First-principles data

[r2SCAN-D4//ωB97X-D3(BJ)] gaseous AsH2(NiPr2), name: (diisopropylamino)arsine (remark: not checked against measurements; the ion is at best metastable): adiabatic ionization energy = 7.05 eV, adiabatic electron affinity = -0.30 eV, anion vertical detachment energy = 1.07 eV
[ωB97M-V//ωB97X-D3(BJ)] gaseous Sc(NH2)(OEt), name: amido(ethoxo)scandium (remark: not checked against measurements): adiabatic ionization energy = 5.62 eV
[ωB97M-V//ωB97X-D3(BJ)] gaseous Cr(CO)4(PF3), name: tetracarbonyl(trifluorophosphine)chromium (remark: not checked against measurements; far from the other functionals; a ground state's spin is unsure): adiabatic ionization energy = 7.55 eV
[ωB97M-V//ωB97X-D3(BJ)] gaseous Te(OtBu), name: (tert-butoxo)tellurium (remark: not checked against measurements): adiabatic ionization energy = 7.96 eV